Computed values

compound	space group	theory	result
GdAg₂ intermetallic	I4/mmm	r²SCAN	Bader partial charge averaged over Gd sites 1.51 e; Bader partial charge averaged over Ag sites -0.75 e
potassium sodium magnesium fluoride K₃NaMg₂F₉	P3̄m1	r²SCAN	Bader partial charge averaged over K sites 0.90 e; Bader partial charge averaged over Na sites 0.89 e; Bader partial charge averaged over Mg sites 1.79 e; Bader partial charge averaged over F sites -0.80 e
Pb7Fe7F34	P-1	r²SCAN+U	Bader partial charge averaged over Pb sites 1.67 e; Bader partial charge averaged over Fe sites 2.06 e; Bader partial charge averaged over F sites -0.77 e
ZrCoRhSi2	I-4m2	r²SCAN	Bader partial charge averaged over Zr sites 1.71 e; Bader partial charge averaged over Co sites -0.38 e; Bader partial charge averaged over Rh sites -1.49 e; Bader partial charge averaged over Si sites 0.08 e